First-principles data

orthorhombic barium strontium zirconium oxide (BaSrZr2O6) (Pmm2, orthorhombic)
functional: r²SCAN
conduction-band effective mass: 0.60 m_0

demicheleite-(I) (BiSI), -1.5% [100] uniaxial strain
functional: r2SCAN+D3(BJ)
conduction-band effective mass: 0.36 m_0